C40 niobium disilicide(0001) slab, film thickness 10.9 Å; r2SCAN+rVV10; density of states within about 0.2 eV of the Fermi level 0.731 states/eV per atom
TaSiC2(11-20) slab in R3m, film thickness 9.6 Å; optB88-vdW; density of states within about 0.2 eV of the Fermi level 0.261 states/eV per atom
Ni2In3 in P-3m1, (10-10) surface, 3.8 Å film; PBE; density of states within about 0.2 eV of the Fermi level 0.889 states/eV per atom
SbVSe4 in P2/m, two-dimensional (2D) nanosheet, 2L; optB86b-vdW; density of states within about 0.2 eV of the Fermi level 0.390 states/eV per atom; largest spin moment on one atom 0.000 μB
SnMoS2Se2 in Cm, two-dimensional (2D) nanosheet, 2L; PBE+D3(BJ) (remark: doubtful: the k-mesh, or the interpolation on it, may be too coarse); density of states within about 0.2 eV of the Fermi level 0.298 states/eV per atom
L21 Ni2MnIn(110) slab, film thickness 6.4 Å; PBE; density of states within about 0.2 eV of the Fermi level 0.736 states/eV per atom; spin polarisation near the Fermi level -20.21 %; largest spin moment on one atom 3.698 μB
YVRu2(110) slab in P4/mmm, film thickness 8.7 Å; WC; density of states within about 0.2 eV of the Fermi level 0.918 states/eV per atom
Au3Li(111) slab in Pm-3m, film thickness 6.9 Å; PW91 (remark: doubtful); density of states within about 0.2 eV of the Fermi level 0.415 states/eV per atom
B2 ScAg(110) slab, film thickness 12.0 Å; revPBE; density of states within about 0.2 eV of the Fermi level 0.980 states/eV per atom
Ta2WSi6, (001)-oriented slab, thickness ≈ 13 Å, indexed as {0001} in the underlying hexagonal cell, Nb substituted for the outermost Ta; revPBE; density of states within about 0.2 eV of the Fermi level 0.533 states/eV per atom
D019 WIr3 in P63/mmc, (0001) surface, 11.0 Å film; rev-vdW-DF2; density of states within about 0.2 eV of the Fermi level 0.672 states/eV per atom
tetragonal cesium superoxide(100) slab, film thickness 6.7 Å; optB86b-vdW; density of states within about 0.2 eV of the Fermi level 2.330 states/eV per atom
ordered W0.75Mo0.25(010) slab in Cmmm, film thickness 8.9 Å; r²SCAN; density of states within about 0.2 eV of the Fermi level 0.611 states/eV per atom
TiW2 in C2/m; r2SCAN+SOC; density of states within about 0.2 eV of the Fermi level 0.884 states/eV per atom
LaIn3(111) slab in Pm-3m, film thickness 13.9 Å; PBE; density of states within about 0.2 eV of the Fermi level 0.575 states/eV per atom
Hf2VRh in P4/mmm, (110) surface, 6.8 Å film; PBEsol; density of states within about 0.2 eV of the Fermi level 1.560 states/eV per atom
B2 nickel monoaluminide(110) slab, film thickness 8.1 Å; PBE; density of states within about 0.2 eV of the Fermi level 0.497 states/eV per atom
Fe2PAsSe6 in Cm, two-dimensional (2D) nanosheet, 2L; optB88-vdW (remark: doubtful); density of states within about 0.2 eV of the Fermi level 0.685 states/eV per atom
WHfO4(010) slab in Pmmm, film thickness 10.3 Å; PBEsol; density of states within about 0.2 eV of the Fermi level 0.351 states/eV per atom
3R-niobium disulphide; rev-vdW-DF2; density of states within about 0.2 eV of the Fermi level 0.935 states/eV per atom; mean Fermi velocity 2.260 10⁵ m/s
MoCo in P4/mmm; PBEsol (remark: doubtful); density of states within about 0.2 eV of the Fermi level 0.625 states/eV per atom
nickel trialuminide(010) slab in Pnma, film thickness 11.0 Å; optB88-vdW; density of states within about 0.2 eV of the Fermi level 0.342 states/eV per atom
RhPtAl2(110) slab in P4/mmm, film thickness 11.0 Å; LDA; density of states within about 0.2 eV of the Fermi level 0.348 states/eV per atom
NbW4 in R-3m, (0001) surface, 13.9 Å film; PW91; density of states within about 0.2 eV of the Fermi level 0.754 states/eV per atom